DFT results

* ilmenite-type MnGeO3 (R-3), gallium replacing manganese, 1 out of 8: r2SCAN unit cell dimension a 5.036 Å, unit-cell parameter c 14.34 Å, average of the 6 shortest interatomic distances from the doping site 2.169 Å, change in cell volume per atom 0.577 %
* iridium platinum nickel silicide (IrPtNi2Si4) (Pm), -1% biaxial strain in the (100) plane, indexed on the ordered cell: PBE unit cell dimension a 5.384 Å, b-axis length 3.459 Å, unit-cell parameter c 5.816 Å
* TaNbCN (R3m): PBEsol unit cell dimension a 3.123 Å, unit-cell parameter c 15.36 Å
* B35 FeGe: PBEsol unit cell dimension a 4.914 Å, unit-cell parameter c 3.988 Å, density 7.674 g/cm³, avg. NN distance rNN 2.449 Å, minimum nearest-neighbour distance 2.447 Å [measured: a = 5.002, c = 4.055 Å (hexagonal B35 (CoSn type))]
* InGa2N3 (R3), Cd substituting for In (site 2 of 2), 1 in 4: PBE unit cell dimension a 5.775 Å, unit-cell parameter c 16.42 Å, average of the 4 shortest interatomic distances from the doping site 2.215 Å, change in cell volume per atom 0.269 %
* In3PSb2 (P3m1): PBE unit cell dimension a 4.534 Å, unit-cell parameter c 11.13 Å
* ordered Sn0.5Ge0.25Si0.25 (Cm): PBEsol unit cell dimension a 5.993 Å, b-axis length 5.496 Å, unit-cell parameter c 5.984 Å, density 6.425 g/cm³, avg. NN distance rNN 2.645 Å, conventional unit-cell parameter β 117.5 deg
* NbMoCN (P3m1): PBE unit cell dimension a 2.932 Å, unit-cell parameter c 5.781 Å
* Fe2Co6NiSi3 (P-3m1), Ge substituting for Si (14-fold site), 16.7% Ge: PBEsol unit cell dimension a 3.917 Å, unit-cell parameter c 9.626 Å, average of the 14 shortest interatomic distances from the doping site 2.584 Å, change in cell volume per atom 0.867 %
* HfSn2GeO8 (Pm): PBE unit cell dimension a 4.746 Å, b-axis length 3.166 Å, unit-cell parameter c 9.524 Å
* TaMoS3Se (P3m1), chlorine replacing sulfur (site 1 of 3), 1 out of 12: rev-vdW-DF2 unit cell dimension a 3.273 Å, unit-cell parameter c 12.48 Å, average of the 3 shortest interatomic distances from the doping site 2.556 Å, change in cell volume per atom 0.006 %
* KNaGeF6 (F-43m): PBE unit cell dimension a 8.289 Å
* ordered MoSe0.5Te1.5 (P3m1), chlorine replacing selenium (site 2 of 2), with 12.5% chlorine: rVV10 unit cell dimension a 3.541 Å, unit-cell parameter c 27.84 Å, average of the 3 shortest interatomic distances from the doping site 2.593 Å, change in cell volume per atom 0.005 %
* Cu3Al (P4/mmm): PBE unit cell dimension a 3.700 Å, unit-cell parameter c 3.670 Å
* vanadium fluoride (VF4), antimony replacing vanadium in a sheet, 1 out of 4: LDA unit cell dimension a 4.582 Å, b-axis length 5.502 Å, thickness between the outermost atoms 3.079 Å, average of the 6 shortest interatomic distances from the doping site 1.956 Å, relative change in area per atom 1.224 %
* CuMg (Pm-3m): r2SCAN unit cell dimension a 3.117 Å